Calculated properties

compound & symmetry & case & method & remark & result \\
\hline
Y$_{2}$Sc$_{2}$BiS$_{3}$ & Cmmm, No. 65 & - & PBEsol & - & lowest optical phonon at the zone centre (negative if imaginary) 75.74 cm⁻¹ \\
Mg$_{3}$CdZnSeTe$_{4}$ & Cm, No. 8 & - & MACE-MPA-0 (machine-learned potential) & - & lowest optical phonon at the zone centre (negative if imaginary) 31.65 cm⁻¹ \\
MgLu$_{2}$SiO$_{6}$ & R$\bar{3}$, No. 148 & - & PBEsol & - & lowest optical phonon at the zone centre (negative if imaginary) 88.97 cm⁻¹; mean electronic relative permittivity 4.181; long-wavelength refractive index (mean over directions) 2.045; birefringence (extraordinary less ordinary index) -0.034 \\
Cu$_{5}$Hg$_{2}$Al & I4/mmm, No. 139 & - & PBEsol & - & lowest optical phonon at the zone centre (negative if imaginary) -46.90 cm⁻¹ \\
IrCo$_{5}$Ag$_{2}$ & Amm2, No. 38 & - & MACE-MPA-0 (machine-learned potential) & - & lowest optical phonon at the zone centre (negative if imaginary) 49.34 cm⁻¹ \\
Ta$_{7}$Co & Im$\bar{3}$m, No. 229 & - & PBEsol & - & lowest optical phonon at the zone centre (negative if imaginary) 61.95 cm⁻¹ \\
BaMgSi & P6$_{3}$/mmc, No. 194 & - & MACE-MPA-0 (machine-learned potential) & - & lowest optical phonon at the zone centre (negative if imaginary) 65.29 cm⁻¹ \\
Co3GaGe2 & P6/mmm & - & MACE-MPA-0 (machine-learned potential) & - & lowest optical phonon at the zone centre (negative if imaginary) 118.6 cm⁻¹ \\
Sr$_{2}$CaAl$_{7}$ & P$\bar{4}$m2, No. 115 & - & PBEsol & - & lowest optical phonon at the zone centre (negative if imaginary) 56.10 cm⁻¹ \\
Ti3Rh6In2Sn & Immm & - & MACE-MPA-0 (machine-learned potential) & - & lowest optical phonon at the zone centre (negative if imaginary) 70.46 cm⁻¹ \\
β-InSe & P6$_{3}$/mmc, No. 194 & ε$_{biax}$ = -1% in the (0001) plane & rev-vdW-DF2 & - & lowest optical phonon at the zone centre (negative if imaginary) 11.00 cm⁻¹ \\
Re$_{3}$Pt$_{12}$Cu & P4/mmm, No. 123 & - & SevenNet-0 (machine-learned potential) & - & lowest optical phonon at the zone centre (negative if imaginary) 31.15 cm⁻¹ \\
ordered SnTe$_{0.25}$S$_{1.75}$ & P3m1, No. 156 & ε$_{biax}$ = -1.5% in the (0001) plane & rVV10 & - & lowest optical phonon at the zone centre (negative if imaginary) 60.70 cm⁻¹ \\
BaSn$_{7}$P$_{10}$ & P1, No. 1 & - & PET-MAD-S 1.6+D3(BJ) (machine-learned potential) & - & lowest optical phonon at the zone centre (negative if imaginary) 32.18 cm⁻¹ \\
YInPt$_{2}$O$_{7}$ & Imma, No. 74 & - & SevenNet-l3i5 (machine-learned potential) & - & lowest optical phonon at the zone centre (negative if imaginary) 87.84 cm⁻¹ \\
Lu3NbO7 & Pnma & on the lattice of La3NbO7 & PBEsol & - & lowest optical phonon at the zone centre (negative if imaginary) -71.27 cm⁻¹; mean electronic relative permittivity 4.712; long-wavelength refractive index (mean over directions) 2.171 \\
ordered V$_{3}$Sn$_{0.5}$Ge$_{0.5}$ & Pm$\bar{3}$, No. 200 & - & HISS & - & lowest optical phonon at the zone centre (negative if imaginary) 124.1 cm⁻¹ \\
W$_{5}$Se$_{2}$ & I4/mmm, No. 139 & - & r2SCAN+D3(BJ) & - & lowest optical phonon at the zone centre (negative if imaginary) 53.04 cm⁻¹ \\
Co2Pb3 & P-3m1 & - & EAM (force field) & doubtful: it relaxed to a cell whose proportions differ from the given one's by over 8% & lowest optical phonon at the zone centre (negative if imaginary) 57.99 cm⁻¹ \\
ordered Zn$_{0.5}$Mg$_{0.5}$Se & Pmc2$_{1}$, No. 26 & - & PBEsol & - & lowest optical phonon at the zone centre (negative if imaginary) 48.65 cm⁻¹; mean electronic relative permittivity 5.859; long-wavelength refractive index (mean over directions) 2.421 \\
BaCuMnTe$_{3}$ & P2$_{1}$/m, No. 11 & - & SevenNet-0 (machine-learned potential) & - & lowest optical phonon at the zone centre (negative if imaginary) 23.00 cm⁻¹ \\
HgMg$_{2}$Te$_{3}$ & Imm2, No. 44 & - & PET-OMAD-S (machine-learned potential) & - & lowest optical phonon at the zone centre (negative if imaginary) 19.74 cm⁻¹ \\
C$_{4}$H$_{6}$N$_{2}$Te$_{2}$Ge & Pmmn, No. 59 & under an applied pressure of 1 GPa & rVV10 & - & lowest optical phonon at the zone centre (negative if imaginary) 23.46 cm⁻¹ \\
Sr$_{2}$Ti$_{2}$Sb$_{2}$OF$_{2}$ & I4/mmm, No. 139 & ε$_{biax}$ = +0.75% in the (001) plane & PET-OMat-S (machine-learned potential) & - & lowest optical phonon at the zone centre (negative if imaginary) 66.00 cm⁻¹ \\
MgSc$_{2}$SnO$_{6}$ & P$\bar{6}$m2, No. 187 & - & optPBE-vdW & - & lowest optical phonon at the zone centre (negative if imaginary) 72.67 cm⁻¹ \\
Ti$_{5}$Hf & Amm2, No. 38 & - & PET-OMat-S (machine-learned potential) & - & lowest optical phonon at the zone centre (negative if imaginary) 76.60 cm⁻¹ \\
C$_{8}$H$_{6}$Se$_{2}$ & P2$_{1}$/c, No. 14 & - & r2SCAN+D3(BJ) & - & lowest optical phonon at the zone centre (negative if imaginary) 33.59 cm⁻¹ \\
Cr3Cu & Cmmm & - & SevenNet-0 (machine-learned potential) & - & lowest optical phonon at the zone centre (negative if imaginary) 62.03 cm⁻¹ \\
CoIn$_{2}$GeO$_{6}$ & R3, No. 146 & - & CHGNet 0.3.0 (machine-learned potential) & - & lowest optical phonon at the zone centre (negative if imaginary) 77.43 cm⁻¹ \\
V$_{2}$PdSi$_{2}$ & P4/mbm, No. 127 & - & SevenNet-l3i5 (machine-learned potential) & - & lowest optical phonon at the zone centre (negative if imaginary) 110.0 cm⁻¹ \\
CS$_{2}$ & P4$_{2}$/mnm, No. 136 & under an applied pressure of 2 GPa & LDA & - & lowest optical phonon at the zone centre (negative if imaginary) 82.31 cm⁻¹ \\
VNi & Pmma, No. 51 & - & MEAM (force field) & - & lowest optical phonon at the zone centre (negative if imaginary) -130.2 cm⁻¹ \\